| Formula | System | Functional | Remark | Initial-state Zn 1s core-level binding energy shift relative to the Zn average in the defect-free film [eV] | Initial-state ΔBE(Zn 1s) vs. the same atom without the defect [eV] |
|---|---|---|---|---|---|
| low-density non-crystalline InGaZnO4 (mass density 5.53 g/cm³) | Zn atom (bonded to 4 O; 2.48 Å from the defect) at an O vacancy (charge +2; the missing O was bonded to 1 Ga and 2 Zn; nearest metals Zn at 2.2 Å, Ga at 2.3 Å, Zn at 2.5 Å, Zn at 3.1 Å and Ga at 3.7 Å) | r2SCAN | not checked against measurements; a learned potential made the glass; without the cell's charged background, about 0.2 eV higher per unit of positive charge; with the core hole its sign may differ | 0.17 | 0.54 |
| Ga-Zn-O in the amorphous phase (Ga:Zn at. ratio 1:5) | Zn atom (bonded to 4 O and 1 H; to 4 O without the defect; 2.01 Å from the defect) at interstitial H (charge -1; as H on metal; nearest metals Zn at 1.7 Å, Zn at 2.0 Å, Zn at 2.2 Å, Zn at 3.0 Å and Ga at 3.2 Å) | r2SCAN | not checked against measurements; a learned potential made the glass; usually not the lowest form at this charge; without the cell's charged background, about 0.2 eV higher per unit of positive charge; with the core hole its sign may differ | -0.35 | -0.09 |
| amorphous 1:1:2 indium-gallium-zinc oxide | Zn atom (bonded to 4 O; 3.89 Å from the defect) at interstitial H (charge -1; as H on metal; nearest metals Ga at 1.6 Å, Zn at 2.1 Å, Ga at 2.6 Å, Zn at 2.7 Å and Ga at 3.1 Å) | r2SCAN | not checked against measurements; a learned potential made the glass; usually not the lowest form at this charge; without the cell's charged background, about 0.2 eV higher per unit of positive charge; with the core hole its sign may differ | -0.12 | -0.03 |
| In-Zn-O in the amorphous phase (In:Zn at. ratio 1:3) | Zn atom (bonded to 4 O; 2.54 Å from the defect) at an O vacancy holding two H (charge +2; as one H on metal and a hydroxyl; the missing O was bonded to 2 In and 2 Zn; nearest metals Zn at 1.8 Å, Zn at 2.3 Å, In at 2.5 Å, In at 2.6 Å and Zn at 2.8 Å) | r2SCAN | not checked against measurements; a learned potential made the glass; without the cell's charged background, about 0.2 eV higher per unit of positive charge; with the core hole its sign may differ | 0.32 | 0.00 |
| amorphous 1:3:2 indium-gallium-zinc oxide | Zn atom (bonded to 4 O; 3.31 Å from the defect) at interstitial H (charge +1; as a hydroxyl; nearest metals Ga at 2.3 Å, Zn at 2.4 Å, Ga at 3.3 Å, Zn at 3.3 Å and Zn at 3.4 Å) | r2SCAN | not checked against measurements; a learned potential made the glass; without the cell's charged background, about 0.2 eV higher per unit of positive charge; with the core hole its sign may differ | 0.39 | 0.26 |
| amorphous 2:1:2 indium-gallium-zinc oxide | Zn atom (bonded to 4 O; 3.17 Å from the defect) at an O vacancy (charge +2; the missing O was bonded to 2 In and 2 Zn; nearest metals Zn at 1.8 Å, In at 2.3 Å, Zn at 2.9 Å, In at 2.9 Å and Zn at 3.2 Å) | r2SCAN | not checked against measurements; a learned potential made the glass; without the cell's charged background, about 0.2 eV higher per unit of positive charge; with the core hole its sign may differ | 0.14 | 0.00 |
| amorphous In-Ga-Zn oxide (In:Ga:Zn = 1:3:6) | Zn atom (bonded to 4 O; 3.33 Å from the defect) at interstitial H (charge -1; as H on metal; nearest metals Zn at 1.7 Å, In at 1.8 Å, In at 2.7 Å, Zn at 3.3 Å and In at 3.4 Å) | r2SCAN | not checked against measurements; a learned potential made the glass; usually not the lowest form at this charge; without the cell's charged background, about 0.2 eV higher per unit of positive charge; with the core hole its sign may differ | -0.28 | 0.03 |
| Ga-Zn-O in the amorphous phase (Ga:Zn at. ratio 2:1) | Zn atom (bonded to 4 O; to 5 O without the defect; 3.20 Å from the defect) at interstitial H (charge -1; as H on metal; nearest metals Ga at 1.6 Å, Ga at 1.9 Å, Ga at 2.6 Å, Zn at 2.7 Å and Zn at 3.2 Å) | r2SCAN | not checked against measurements; a learned potential made the glass; usually not the lowest form at this charge; without the cell's charged background, about 0.2 eV higher per unit of positive charge; with the core hole its sign may differ | 0.17 | 0.34 |
| amorphous In-Zn oxide (In:Zn = 1:1) | Zn atom (bonded to 5 O; to 4 O without the defect; 3.07 Å from the defect) at an O vacancy (charge +2; the missing O was bonded to 2 In and 2 Zn; nearest metals Zn at 2.3 Å, In at 2.5 Å, In at 2.7 Å, Zn at 3.1 Å and Zn at 3.2 Å) | r2SCAN | not checked against measurements; a learned potential made the glass; without the cell's charged background, about 0.2 eV higher per unit of positive charge; with the core hole its sign may differ | 0.18 | 0.13 |
| amorphous 1:1:4 indium-gallium-zinc oxide | Zn atom (bonded to 5 O; 3.28 Å from the defect) at interstitial H (charge -1; as H on metal; nearest metals Zn at 1.7 Å, Zn at 1.8 Å, Zn at 2.2 Å, Zn at 2.7 Å and Zn at 2.9 Å) | r2SCAN | not checked against measurements; a learned potential made the glass; usually not the lowest form at this charge; without the cell's charged background, about 0.2 eV higher per unit of positive charge; with the core hole its sign may differ | -0.08 | 0.05 |
| In-Zn-O in the amorphous phase (In:Zn at. ratio 1:2) | Zn atom (bonded to 4 O; 3.48 Å from the defect) at an O vacancy (charge 0; the missing O was bonded to 2 In and 2 Zn; nearest metals In at 2.0 Å, Zn at 2.0 Å, Zn at 2.1 Å, In at 2.4 Å and Zn at 3.4 Å) | r2SCAN | not checked against measurements; a learned potential made the glass; it may ionize in a larger cell; with the core hole its sign may differ | -0.33 | 0.09 |
| amorphous 5:1:6 indium-gallium-zinc oxide | Zn atom (bonded to 4 O; 3.60 Å from the defect) at an O vacancy holding one H (charge -1; as H on metal; the missing O was bonded to 1 In, 1 Ga and 1 Zn; nearest metals Ga at 1.8 Å, Zn at 2.1 Å, In at 2.7 Å, In at 3.0 Å and Zn at 3.0 Å) | r2SCAN | not checked against measurements; a learned potential made the glass; it may ionize in a larger cell; metals trap two of the electrons, and in HSE06 such forms are almost never as stable as charge +1; includes a lasting rearrangement of the glass; without the cell's charged background, about 0.2 eV higher per unit of positive charge; with the core hole its sign may differ | 0.21 | 0.06 |
| amorphous 4:1:1 indium-gallium-zinc oxide | Zn atom (bonded to 4 O; 2.54 Å from the defect) at an O vacancy holding one H (charge -1; as H on metal; the missing O was bonded to 2 In, 1 Ga and 1 Zn; nearest metals Zn at 1.8 Å, In at 1.8 Å, Zn at 2.5 Å, In at 2.7 Å and In at 3.5 Å) | r2SCAN | not checked against measurements; a learned potential made the glass; it may ionize in a larger cell; metals trap two of the electrons, and in HSE06 such forms are almost never as stable as charge +1; without the cell's charged background, about 0.2 eV higher per unit of positive charge; with the core hole its sign may differ | 0.59 | 0.42 |
| amorphous 5:1:3 indium-gallium-zinc oxide | Zn atom (bonded to 4 O; 3.31 Å from the defect) at an O vacancy holding one H (charge -1; as H on metal; the missing O was bonded to 2 In, 1 Ga and 1 Zn; nearest metals Ga at 2.0 Å, In at 2.2 Å, In at 2.2 Å, Zn at 2.3 Å and In at 3.4 Å) | r2SCAN | not checked against measurements; a learned potential made the glass; it may ionize in a larger cell; metals trap two of the electrons, and in HSE06 such forms are almost never as stable as charge +1; without the cell's charged background, about 0.2 eV higher per unit of positive charge; with the core hole its sign may differ | -0.38 | -0.35 |